Simulation summary

DFT-HSE06 run on tetragonal SeTi3 (I-4) finished: density of states N(E) averaged over approximately EF ± 0.4 eV = 0.537 states/eV per atom
WC run on orthorhombic AsKRb2 (Cmcm) finished: density of states N(E) averaged over approximately EF ± 0.4 eV = 0.790 states/eV per atom